First-principles data

| crystal | space group | case | method | remark | result |
|---|---|---|---|---|---|
| NbZr2 | P6/mmm | - | r²SCAN | - | lowest zone-center optical phonon frequency (negative if imaginary) 46.97 cm⁻¹ |
| PtAuGa intermetallic | P63/mmc | cell parameters taken from PtNiGa | TASK | - | average DOS within approximately ±0.2 eV of the Fermi level 0.275 states/eV per atom |
| strontium calcium rhodium germanide (SrCaRh2Ge2) | P4mm | - | MS1 | doubtful: it includes the strain energy of another functional's geometry | formation enthalpy -0.8 eV/atom |
| tantalum molybdenum tungsten nitride (TaMo2WN2) | P4mm | - | PBEsol | - | computed bandgap energy 0.0 eV |